Calculated properties

| Formula | Case | Functional | Remark | ΔE_rem (minimum over sites found, any ligands supplied by the surface) [eV] |
|---|---|---|---|---|
| Si(110), with one H on each top Si atom, after adsorbing 3.2 H per nm² | removal of one surface atom as SiH4(g), 1.25 nm² cell | rev-vdW-DF2//r²SCAN+rVV10 | not checked against measurements; a rebuilt layer, which a real surface needn't reach; an upper bound | 1.74 |
| initially unpassivated copper (100) surface with chlorine adsorbed to an areal density of 7.9 atoms/nm² | removal of one surface atom as CuCl2(g), 1.01 nm² surface cell | RPBE//r²SCAN+rVV10 | not checked against measurements; an upper bound | 2.12 |